| Formula | Space group | Theory | Density of states within about 0.2 eV of the Fermi level [states/eV per atom] | Spin polarisation near the Fermi level [%] | Largest spin moment on one atom [μB] |
|---|---|---|---|---|---|
| monoclinic Cu₂MnSnTeSe₃ | Cm | r²SCAN | 0.045 | 36.58 | 4.397 |